Computed values

r2SCAN predicts that Ba6Y2Al4O15 [P2/c] has a formation energy of -3.3 eV per atom.